Simulation summary

MACE-MPA-0 (machine-learned potential) run on ZrCo7 (space group P-6m2, hexagonal) finished: lowest ω_opt(Γ) (< 0 if imaginary) = 71.31 cm-1
MACE-MPA-0 (machine-learned potential) run on Y2PdZnO6 (space group R-3) finished: formation energy from the elements = -2.26 eV per atom
DSH run on Al7P6Sb (space group Cm, monoclinic), +1.5% uniaxial strain along [010] finished: theoretical lowest direct band-gap energy E_dir = 1.473 eV
LDA run on Ti2SiPTe2 (space group P-4m2, tetragonal) finished: mean density of states in a window of roughly ±0.2 eV centred on EF = 0.351 states/eV per atom
GFN1-xTB (tight binding) run on In2AlP2As (space group P3m1, trigonal), -1.6% biaxial strain in the (0001) plane finished: total energy per atom referenced to zero strain = 4.502 meV per atom, average in-plane stress (tensile positive) = -1.819 GPa
PBEsol run on Ag2InH5 (space group Cmcm, orthorhombic) finished: density = 6.063 g cm⁻³, average nearest-neighbor distance ⟨dNN⟩ = 1.854 Å, lattice parameter a = 3.248 Å, unit-cell parameter b = 9.994 Å, c lattice constant = 11.33 Å, mean first-shell distance at the H site = 1.937 Å
r2SCAN run on YPt2Sn (space group P63/mmc, hexagonal), +3% uniaxial strain along [1-100] finished: theoretical energy gap = 0.00 eV
PBEsol+DMFT run on dititanium carbide (space group P-3m1, trigonal) finished: largest long-lived d-shell local moment in the paramagnetic state = 0.104 μB, maximum short-time (τ = 0) d-shell moment = 1.561 μB, ratio of the quasiparticle effective mass to the band mass = 1.134
DD-RSH-CAM run on Ag2MgSiO4 (space group I-4, tetragonal) finished: theoretical lowest direct band-gap energy E_dir = 4.283 eV
PBE0 run on BaSi7P10 (space group P1, triclinic), -0.8% biaxial strain in the (001) plane finished: theoretical lowest direct band-gap energy E_dir = 2.136 eV
DD-r²SCANH run on C2H9N11O8 (space group C2/c, monoclinic), at 1.5 GPa finished: theoretical energy gap = 6.09 eV
r²SCAN+D3(BJ) run on W2VSe4Te2 (space group P3m1, trigonal) finished: formation energy from the elements = -0.49 eV per atom